DFT results

LDA on r²SCAN+rVV10 geometries predicts that polar o-HfO2 (011) (bulk Pmn2_1, free-standing slab, 5 cation layers) (indexed on a 3.4 × 5.1 × 3.8 Å cell, with 4 H2O taken up on each face per 43 Å² cell, faces named by its polarization as cut) (remark: not checked against measurements) has a bulk energy of the parent phase with respect to monoclinic P21/c bulk of 101.0 meV per cation. one-shot HSE06 on r²SCAN+rVV10 orbitals and geometries predicts that a freestanding (100)-oriented ZrO2 thin film 2 cation layers thick, cut from the ferroelectric orthorhombic Pca2_1 phase (polar c axis, bare surfaces) (remark: not checked against measurements) has a bulk energy of the parent phase with respect to monoclinic P21/c bulk of 62.4 meV per cation. r²SCAN on r²SCAN+rVV10 geometries gives an unsupported 2-cation-layer Hf0.5Zr0.5O2 (100) slab cleaved from the centrosymmetric orthorhombic Pbcn phase (4.9 x 5.7 x 5.2 Å reference cell for hkl, interleaved Hf and Zr planes, uncovered surfaces) (remark: not checked against measurements) a bulk energy of the parent phase with respect to monoclinic P21/c bulk of 107.4 meV per cation.